Simulation summary

compound  symmetry  functional  result
Ba3Ni2RuIr3As6  F222  DFT-r2SCAN  average distance d_avg from Ni to the 4 nearest atoms 2.412 Å
Ca4CoNiO6  C2/m  DFT-PBEsol  average distance d_avg from Ni to the 4 nearest atoms 1.876 Å; average distance d_avg from Co to the 4 nearest atoms 1.861 Å
Fe2NiB2  Immm  DFT-PBEsol  average distance d_avg from Ni to the 4 nearest atoms 1.997 Å